Computed values

## amorphous In-Ga-Zn oxide (In:Ga:Zn = 1:1:2), O atom (bonded to 2 In and 2 Zn at 2.00 to 2.40 Å), defect-free, quenched sample 2
HSE06 on r²SCAN geometries results
remark: such values missed their lab check; a learned potential made the glass
¹⁷O quadrupolar coupling constant C_Q: -2.43 MHz

## a-Al₂O₃ with a surface OH coverage of 7.2 per nm², reaction ZnEt2 → ZnEt* + Et* (ZnEt2 = diethylzinc), 1.11 nm² surface unit cell, gas-phase pressure of 10 Pa
transition-state theory on HSE06-D3(BJ)//r²SCAN+rVV10 results
remark: r2SCAN+rVV10 missed its lab check on sticking probabilities; a higher saddle may lie on the way; a lower path may exist; one patch of a glass that a learned potential made; other bonds change too; the product can fall back, so it assumes a further step that takes 1 s; the product is barely a minimum; the slab has a lower form; with estimated vibrations
base-10 logarithm of the per-site net rate in s⁻¹ at 150 °C, assuming no competing reactions: -14.8
base-10 logarithm of the per-site net rate in s⁻¹ at 250 °C, assuming no competing reactions: -14.6
base-10 logarithm of the per-site net rate in s⁻¹ at 350 °C, assuming no competing reactions: -14.6
base-10 logarithm of the per-site net rate in s⁻¹ at 450 °C, assuming no competing reactions: -14.5